α-cristobalite SiO2(101) with 4.9 single silanols per nm², band of the Hf-O stretch of O bonded to Hf and Sn (one mode per cell) at the reacting site after the step Sn-O-H* + HfCl4 → Sn-O-HfCl3* + HCl (earlier: SnCl4 binds at O-H and loses Cl as HCl, then H2O replaces the grafted group's Cl with OH, releasing HCl (three times)), 1.6 nm² cell; rev-vdW-DF2 (remark: such values missed their lab check in r2SCAN+rVV10; the product may have lower forms; less sure, as it couples to atoms that were held); harmonic wavenumber: 584 cm-1